thermal ALD of TaN on N-terminated ε-TaN(10-11) from Ta(N(CH3)2)5, then (CH3)3CNH2, doses: 10 Pa for 2 s then 100 Pa for 10 s, with 5 s purges
functional: a mean-field microkinetic model on RPBE//rev-vdW-DF2 (worse than guessing on published processes)
remark: this model missed its lab check; the model lacks some of a nitride's states, so a lack of growth may be false; the model has no sink for the precursor's carbon, so any that stays limits growth; no growth of TaN, with solid C favoured; that may be false, as this functional puts deposition too far uphill
net N GPC at 100 °C: 0.00 atoms/nm²
net Ta GPC at 100 °C: 0.00 atoms/nm²
net N GPC at 200 °C: 0.00 atoms/nm²
net Ta GPC at 200 °C: 0.00 atoms/nm²
net N GPC at 300 °C: 0.00 atoms/nm²
net Ta GPC at 300 °C: 0.00 atoms/nm²

a Ga vacancy near the interface of Al2O3 on As-terminated In0.5Ga0.5As(001), 8.3 Å into the In0.5Ga0.5As from interface 1, the upper As-terminated (001) face of In0.5Ga0.5As against Al2O3, at a site bonded to 4 As
functional: DFT (r2SCAN)
remark: one site in one model; one charge is only metastable; not converged with the cell's size; the same calculation in HSE06 missed its lab check
thermodynamic charge-state transition energy (-2/-3) from the valence band top of In0.5Ga0.5As: 0.34 eV

pristine GaN (10-10) facet, O atom (in O4Ru; bonded to Ru, and to 2 Ga of the surface) of reacted RuO4 (split into O3Ru (on Ga and N) and O (on Ga)), coverage 1.01 per nm²
functional: r2SCAN on r2SCAN+rVV10 geometries
remark: other products may be lower
O Bader charge (ground state): -1.09 e

3C-SiC(001)-2×1 with the rest of the surface covered by H, reaction CH3* → CH2* + H* (decomposition of an adsorbed fragment; the group's H moves to a surface Si atom that is bonded to its site) at the two atoms of one dimer (Si-CH3 and bare Si), 1.52 nm² cell
functional: r2SCAN+rVV10
R(H-Si) in the transition-state geometry, new bond: 1.73 angstrom
TS bond length of the C–H bond that is cleaved: 1.60 angstrom
lower limit of the transition-state imaginary frequency: 1800 cm^-1

rhombohedral perovskite lanthanum aluminum oxide, platinum replacing lanthanum
functional: DD-RSH-CAM
remark: a further charge may be stable
highest stable charge q: 3 e
lower end of the stable charge-state range: -3 e

gas-phase dissociative electron attachment e⁻ + ZrCl3(dmae) → ZrCl3 + dmae⁻, dmae: 2-dimethylaminoethoxo
functional: ωB97M-V//ωB97X-D3(BJ)
remark: not checked against measurements
thermodynamic threshold (T = 0 K): 3.86 eV

α-quartz silicon(IV) oxide, pair made of carbon replacing silicon and zirconium replacing silicon, charge -1, spin 1/2, about C1 symmetry, nucleus: Si with 4 O at 1.61 to 1.63 Å, 2.57 Å from the atom with the most spin
functional: hybrid DFT (HSE06)
remark: a lower, rearranged state exists; the isotropic part lacks core polarization
²⁹Si A-tensor principal component of least magnitude: -5.51 MHz
middle principal silicon-29 HFC value by magnitude: -5.71 MHz
²⁹Si HF tensor principal value Aii (largest in magnitude): -9.74 MHz

reaction AlH3(N(CH3)3)* → AlH2(N(CH3)3)* + H* on Rh(111) precovered with 1.3 hfac per nm², 1.57 nm² cell, hfac: hexafluoroacetylacetonate
functional: RPBE//rev-vdW-DF2
remark: it may split as it lands
ETS − EIS, with the adsorbed reactant as initial state: 0.08 eV

otherwise hydrogen-covered germanium (001)-(2×1) surface, reaction PHC(CH3)3* → PH2* + CH2C(CH3)2(g) (β-hydride elimination; the group's β H atom goes to the P atom that bore the alkyl) at the two atoms of one dimer (Ge-PHC(CH3)3 and Ge-H), 2.56 nm² cell
functional: HSE06-D3(BJ)//r2SCAN+rVV10
remark: not checked against measurements; a lower path may exist; its electronic state is in doubt
E_act: 2.76 eV
backward barrier from the adsorbed products: 1.71 eV

hydroxylated (0001) slab of wurtzite ZnO (bridging OH: 5.6 nm⁻²), Si atom (bonded to 3 H and N) of intact adsorbed trisilylamine, coverage 0.92 per nm²
functional: r2SCAN ΔSCF on r2SCAN+rVV10 geometries
remark: its lab check passed, but had no case like this; the slab has an unscreened polarization field; the slab's own field lowers the top's lines by roughly 0.2 eV against the substrate's; at best metastable, as a reacted form is lower; a bond of the surface opens
Si 2p3/2 BE (vs. E_vac of the adsorbate-free surface, one-point calibration to experiment): 104.20 eV

amorphous indium-zinc oxide (1:5 In:Zn), O atom (bonded to 1 In and 3 Zn; 3.91 Å from the defect) at interstitial H (charge -1; as H on metal; nearest metals Zn at 1.7 Å, Zn at 1.7 Å, Zn at 2.1 Å, Zn at 2.6 Å and In at 3.1 Å)
functional: LAK on r2SCAN geometries
remark: such values missed their lab check; a learned potential made the glass; usually not the lowest form at this charge; the sign means little, as η is near 1
¹⁷O quadrupole coupling constant (C_Q): -2.02 MHz

gallium monoarsenide in F-43m, Bi substituting for As at the Ga core of the full 60° dislocation, Burgers vector 1/2⟨110⟩, line along ⟨110⟩, glide plane (111), core structure: glide set, with a 5/7 ring and a single period, one defect per 16.0 Å of line
functional: HSE06 on r2SCAN geometries
remark: not checked against measurements
lowest-formation-energy charge state in the dislocation core, EF at midgap: 0.00 e
equilibrium charge state q in the bulk for EF = E_VBM + Eg/2: 0.00 e